Calculated properties

| formula | symmetry | system | functional | computed E_gap [eV] |
|---|---|---|---|---|
| Ti₄ZnGeC₂ | P6̄m2 | +2% biaxial strain in the (10-10) plane, other dimensions held | DFT-PBE | 0.00 |
| Mo2S3Te | P3m1 | -0.5% uniaxial strain along [11-20] | DFT (LDA) | 0.23 |